Calculated properties

amorphous In-Zn oxide (In:Zn = 2:1), Zn atom (bonded to 4 O; 3.76 Å from the defect) at an O vacancy holding two H (charge +2; as one H on metal and a hydroxyl; the missing O was bonded to 4 In; nearest metals In at 2.1 Å, In at 2.3 Å, In at 2.3 Å, In at 2.7 Å and Zn at 3.7 Å) by r²SCAN (remark: such values missed their lab check; a learned potential made the glass) => ⁶⁷Zn quadrupole coupling constant (C_Q) 17.2 MHz, asymmetry parameter η of the electric field gradient tensor 0.38
4H-SiC, boron-germanium pair (B_C–Ge_Si), 4H polytype, charge 0, spin 1/2, on the hexagonal site of Si and the quasi-cubic site of C, about C1 symmetry, nucleus: C with 3 Si at 1.88 to 1.89 Å and 1 Ge at 1.99 Å, 3.16 Å from the atom with the most spin by HSE06 => principal ¹³C hyperfine coupling constant of smallest magnitude 2.38 MHz, A(¹³C) principal value (second largest in magnitude) 2.47 MHz, principal ¹³C hyperfine coupling constant of largest magnitude 39.7 MHz, core polarisation term of the ¹³C isotropic HFCC -14.2 MHz
gas-phase dissociative electron attachment e⁻ + S(NHMe)(NEtMe) → S(NHMe) + NEtMe⁻ by r2SCAN-D4//ωB97X-D3(BJ) (remark: not checked against measurements) => thermochemical threshold at 0 K 1.32 eV
the reaction SiH3CH3* → SiH2CH3* + H* on Si-terminated PtSi(011) (axes b < a < c) precovered with 17.7 Pt per nm², 1.58 nm² cell by RPBE//rev-vdW-DF2 (remark: an adsorbed state may be short-lived; it may split as it lands; no saddle was found on the path; the reactant is unbound in this method, so this means little; the top lies below the separated reactants or products) => maximum energy along the proposed reaction path, relative to the adsorbed reactant -0.01 eV
O vacancy with added H near the Al₂O₃/Ge(001) interface, located 0.4 Å into the amorphous Al₂O₃ film from interface 1, the upper (001) germanium surface by TASK (remark: one site in one model; shallow levels aren't counted; includes a wider rearrangement of the stack; its rebonding leaves an atom further out short of a bond) => stable charge state at the Ge VBM 1 e, most stable charge state for a Fermi level at the Ge conduction-band edge -1 e
polar orthorhombic (Pca21) ZrO₂ with Er on 6.25% of the cation sites and compensating vacancies on 1.56% of the O sites, (111)-oriented film at +2% epitaxial strain, biaxial, one Zr₃₀Er₂O₆₃ special quasirandom structure, uniform switching in which polar layers become spacers and vice versa by r²SCAN (remark: the same calculation in r2SCAN+rVV10 missed its lab check; real films switch at far lower fields) => intrinsic coercive field from max. dE/dP along the path, forward switching 4.4 MV/cm, homogeneous-switching coercive field from the path's steepest slope, backward 3.0 MV/cm
single Fe adatom at a close-packed step of V(110) by PBEsol (remark: the adatom is metastable, as it's lower once it enters or rearranges the surface; functionals disagree on its spin) => distance to the nearest V atom at the step's foot 2.09 Å, QTAIM charge at the foot of the step -0.78 e, absolute Hirshfeld spin magnetic moment at the base of the step 0.04 μB
the reaction Ir(CH2CHCH2)(CO)3* → Ir(CH2CHCH)(CO)3* + H* on Ir(211) precovered with 2.2 CH2CHCH2 per nm², 1.82 nm² cell by harmonic transition-state theory on RPBE//rev-vdW-DF2 (remark: may be too fast, as any rise to the separated fragments isn't counted) => log10 of the probability of reaction per impinging gas molecule at 300 °C, provided the layer does not block it -5.0
amorphous Ga-Zn oxide (Ga:Zn = 5:1), Ga atom (with a share of the trapped electrons; neighbours O at 1.85, 1.90 and 1.94 Å; nearest metal Ga at 2.41 Å; 1.57 Å from the defect) at an O vacancy (charge 0; the missing O was bonded to 2 Ga and 1 Zn; nearest metals Ga at 1.4 Å, Ga at 1.6 Å, Zn at 2.3 Å, Ga at 2.8 Å and Ga at 3.2 Å) by LAK on r2SCAN geometries (remark: such values missed their lab check; a learned potential made the glass) => ⁷¹Ga quadrupolar coupling constant C_Q -23.8 MHz, asymmetry parameter η of the electric field gradient tensor 0.47
second transition-state structure for breaking the Si-O bond between SiF₃ and OSi(OH)₃ in a SiO₂ cluster model through acid hydrolysis by H₃O⁺ in aqueous solution, no further explicit waters, etchant at 1 mol/L, associative path; at this point: Si-O breaks and H transfer by ωB97M-V/SMD//B3LYP-D4 => Si(central)–O(leaving) Wiberg index 0.26, partial charge on the central Si from IAO population analysis 2.12 e, partial charge on the leaving oxygen from intrinsic atomic orbital analysis -0.84 e
O-substituted two-Si-backed N dangling bond in the interface region of Si₃N₄ on polar Al₀.₂₅Ga₀.₇₅N surfaces, 1.8 Å inside the a-Si₃N₄ layer, measured from interface 2 with the N-face (000-1) of Al₀.₂₅Ga₀.₇₅N by HISS (remark: one site in one model; not checked against measurements) => passivation reaction energy (exothermic negative), exchanging atoms with O₂ and N₂ gas molecules, Fermi level at mid-gap of Al₀.₂₅Ga₀.₇₅N -4.45 eV
polar orthorhombic HfO₂ (space group Pca2_1) with 3.12% of the cations replaced by Sc and 3.12% by P, cell and ions relaxed to zero stress, single Hf₃₀ScPO₆₄ SQS cell by PBEsol (remark: not checked against measurements) => ⟨ε_∞⟩ 5.06
zinc-blende GaP (F-43m), Hf on Ga's site, net spin 0 μB at charge +1 and 1 μB at charge 0 by HSE06 (remark: such barriers missed their lab check, and real ones can be far lower) => Marcus barrier for electron capture in charge state +1 1.04 eV
2-atom Pd cluster on β-Si₃N₄(10-10) with 4.5 NH₂ and 4.5 NH per nm², lowest-energy isomer identified, without surface reaction by rev-vdW-DF2 (remark: the same calculation in r2SCAN+rVV10 missed its lab check; may include a change of the surface itself) => island binding energy per atom with respect to well-separated adatoms (> 0 if bound) 0.23 eV, energy required to detach a single atom from the cluster onto the bare surface as an isolated adatom 0.46 eV
first activated complex formed as H₃PO₄ splits the gallium–nitrogen bond of GaCl₂(H₂O)-NHGa(OH)₂(H₂O) (a cluster mimicking GaN) in aqueous solution, 3 further explicit waters, etchant at 1 mol/L, a path on which the metal first binds the new group; at this point: Ga-O forms by ωB97M-V/SMD//B3LYP-D4 => Ga(central)–N(leaving) Wiberg index 0.55, partial charge on the central Ga from IAO population analysis 1.02 e, partial charge on the leaving nitrogen from intrinsic atomic orbital analysis -0.93 e, forming-bond Ga–O Wiberg index 0.16
isolated Sb(ads) at step B (triangular microfacet) of Rh(111) by PBEsol => adatom energy at the step bottom relative to the terrace -0.781 eV
amorphous SiO₂ slab bearing 4.1 OH per square nanometer of surface, band of the Si-C stretch of CH2 bonded to C and Si (mixed with the skeletal bend at Si bonded to C, two Cl and O; symmetric Si-O stretch of O bonded to two Si; one mode per cell) at the reacting site after the step O-H* + Si(nPr)Cl3 → O-Si(nPr)Cl2* + HCl, slab model with a cell area of 1.5 nm² by PBEsol (remark: such values missed their lab check in r2SCAN+rVV10; one small patch, and a learned potential made the glass; the product may have lower forms) => ω_harm 760 cm-1
InSb (space group F-43m) doped with 9.0×10²⁰ cm⁻³ Sn occupying 6.25% of the In sublattice, periodic doping, neutral charge state, lattice vectors held at pristine r2SCAN+rVV10 values, SOC off by HSE06 on r2SCAN geometries (remark: this method missed its lab check; the mass is rough, as the band is strongly mixed; the sampled k-points may miss some valleys) => electron optical mass 0.200 mₑ, ω_p (unscreened) 2.49 eV
monoclinic ZrO₂ (P2₁/c), germanium-niobium pair (Ge_Zr–Nb_Zr), charge -1, atom: Nb with 7 O at 1.92 to 2.30 Å, part of the defect by PBEsol ΔSCF on r2SCAN geometries (remark: such values missed their lab check, which had only other elements; less sure, as charge may have moved towards the hole) => Nb 3d XPS chemical shift vs. Nb on the Zr site (q = +1) -0.81 eV
interfacial Ni in the Rh(111)/Ta-TaN(0001) coincidence interface (Ta-terminated TaN, WC structure type), one solute per 1.00 nm² of interface, lattice-matched at 16:13 surface cells with a 13.9° twist, mismatch strain of 1.5% and 1.5% taken up by TaN by RPBE (remark: the same calculation in r2SCAN missed its lab check; an idealized interface, with no sites tried inside the TaN; the conductor would break within itself first) => ΔW_sep per solute atom (Rice-Wang), solute on the Rh fracture surface, negative for embrittlement 0.09 eV
clean bixbyite In₂O₃(111) surface, surface In atom (bonded to 5 O, and to O of the adsorbate; 1.2 Å below the adsorbate-free surface's top heavy atom; one of 2 alike) beside intact adsorbed hexafluoroacetylacetone (enol), surface coverage 0.56 nm⁻² by r2SCAN+rVV10 => distance from In to its nearest bonded O neighbour 2.12 Å, largest bond length d(In–O) 2.26 Å, In–O(ads) bond length 2.23 Å
BN (P6₃mc), wurtzite-type, sheared along [2-1-10] on (0001) with the remaining stresses relaxed to zero by HSE06 on r2SCAN geometries (remark: on a coarse k-mesh that may miss the band edges) => band gap at the r2SCAN maximum stress 4.33 eV
aqueous oxidation of the Si-H bond of Si(OH)3-H by peracetic acid with HF, nonconcerted oxidation, 3 additional explicit H₂O, 1 M preformed etchant complex by PBE0-D3(BJ)/SMD//B3LYP-D4 (remark: this method missed its lab check; the change with temperature is unreliable) => log10(k_Eyring/s⁻¹) per bond at 80 °C with 1 mol/L pre-associated etchant -0.7
layered hexagonal (held flat) ZnO with Si on 2.08% of the cation sites and compensating vacancies on 2.08% of the cation sites, stress-free, one quasi-random Zn46SiO48 cell by LDA (remark: not checked against measurements) => lattice constant a 3.368 Å, unit-cell edge c 4.407 Å
SiH₃I* on Co/Si-terminated CoSi₂(110) by rev-vdW-DF2 => ΔE_ZPE upon adsorption -0.01 eV, q_Bader(ads) -0.09 e, change in work function due to adsorption of one adsorbate per 1.21 nm² -0.28 eV, highest harmonic vibrational frequency of the adsorbate 2123 cm-1
ferroelectric orthorhombic HfO₂, silicon-silicon pair (Si_Hf–Si_Hf), charge -2, C1 symmetry, local vibrational mode: the 2nd highest of 7 by r²SCAN (remark: its lab check passed, but had no case like this) => harmonic vibrational wavenumber 923 cm-1, harmonic vibrational wavenumber with ³⁰Si substituted for ²⁸Si at both Si atoms of the defect 916 cm-1, harmonic vibrational frequency with ¹⁸O substituted for ¹⁶O at an O site 1.64 Å from the defect Si atom 910 cm-1
HfC (Fm-3m), rhenium diffusing by the vacancy mechanism, substitutional on the Hf site, paired with V_Hf by PBEsol on r2SCAN geometries (remark: the same calculation in r2SCAN missed its lab check; a lower path may be missing) => activation energy of diffusion at a fixed vacancy concentration 4.23 eV
(001)-oriented polar orthorhombic Hf₀.₅Zr₀.₅O₂ (space group Pca2_1) between short-circuited (110)-oriented molybdenum electrodes, 8 cation planes thick, ordered alloy, bcc Mo strained to fit the film, abrupt single-domain model, polarization counted from cubic fluorite, with Hf in place of all the outermost cations at its top interface by TASK on r2SCAN+rVV10 geometries (remark: not checked against measurements) => ΔΦ_Bn (mean of top and bottom interfaces, up minus down polarization) -0.04 eV
free-standing α-Al₂O₃(11-20) slab (corundum, R-3c) with 6 cation layers, indices w.r.t. 4.8×4.8×13.0 Å cell, O swapped for 2 Cl on both sides, 1× per side per 36 Å² by r2SCAN+rVV10 (remark: not checked against measurements) => σ_surf along the 5.12 Å cell vector (tension-positive convention) -1.34 N/m, tension-positive surface stress at right angles to the cell's 5.12 Å side 0.61 N/m, surface shear stress magnitude along the 5.12 Å cell vector 1.86 N/m
rutile GeO₂ (P42/mnm) with a 4.17% Zr fraction on the Ge sublattice (1.5×10²¹ cm⁻³), periodic neutral impurities, r2SCAN lattice of the undoped host, spin-orbit coupling neglected by TASK on r2SCAN geometries (remark: not checked against measurements) => ratio of doped to pristine conduction band velocity where E_F would lie with one electron per dopant, corrected for the array's zone folding 0.88, spectral weight of the unfolded conduction band at the level corresponding to one electron per dopant 87 %, fraction of conduction-band weight on zirconium at the level one electron per dopant would fill to 4.1 %, host CB weight on the substitution site before doping (at E_F for one electron per dopant) 2.4 %
Pt (Fm-3m), [010] step on the (100) surface, average over 8-fold coordinated Pt atoms (neighbors within 3.32 Å) on the stepped (401) surface with 7.8 Å wide terraces and unreconstructed single-layer steps by PBEsol => outward displacement from the bulk position normal to the vicinal surface -0.10 Å, mean bond-length relaxation (d − d_bulk)/d_bulk -1.4 %, centroid of the occupied d-projected DOS with respect to E_F -2.70 eV
Ru(CHD)* + O* → Ru(cyclo-CH₂CHCHCHCHCH)* + OH* step on Ru(10-15), chd: 1,3-cyclohexadiene by harmonic transition-state theory on RPBE//rev-vdW-DF2 (remark: an adsorbate's ring lies on the surface, and has nearly left its metal; the barrier may be far too high, as the path may not begin at the reactant's lowest pose) => 300 °C reverse rate constant per site at unit coverages, log10(k/s⁻¹) -0.9